DFT results

crystal & space group & system & theory & remark & result \\
\hline
intermetallic Al3Zr & I4/mmm, no. 139 & isolated [100] nanowire with a diameter of 0.47 nm, made, D0_23, 4-atom axial repeat (Al3Zr) & r²SCAN & - & share of the bulk's bonds lost in the ideal cut (bonds of up to 3.4 Å) 58 %; share of undercoordinated atoms in the ideal cut 100 % \\
hydroxylated monoclinic HfO2(-111) surface with terminal and bridging OH densities of 2.3 and 2.3 nm⁻², respectively & - & reaction O-H* + FeCp2 → O-Fe(C5H5)* + CpH (first ligand exchange), cell cross-section 1.31 nm² parallel to the surface & r2SCAN+rVV10 & its electronic state is in doubt & zero-point correction to the activation barrier (from the adsorbed state) -0.18 eV; zero-point correction to the transition-state energy (relative to the separated reactants) -0.17 eV \\